Computed values

Compound & System & Theory & Remark & Result \\
\hline
H_i in a-InGaZnO$_4$ (quench rate 270 K/ps) & average over samples, Fermi energy at the conduction band bottom, with respect to ½H$_2$ & DFT (r2SCAN) & a learned potential made the glass; the activation energy is too high, to judge by measurements & lowest formation energy plus long-range migration barrier (charge +1) 0.07 eV \\
interstitial hydrogen in amorphous indium zinc oxide (In:Zn = 2:1) & realization no. 7 of the 168-atom cell, electron chemical potential at the CBM, atomic reference ½H$_2$ & DFT (r2SCAN) & a learned potential made the glass; the activation energy is too high, to judge by measurements & lowest formation energy plus long-range migration barrier (charge +1) -0.27 eV \\
an O vacancy in amorphous In-Ga-Zn oxide (In:Ga:Zn = 5:1:6) & 162-atom sample no. 4, Fermi level at the conduction band minimum, against ½O2 & DFT (r2SCAN) & a learned potential made the glass; not checked against measurements & lowest formation energy plus long-range migration barrier (charge +2) 3.22 eV \\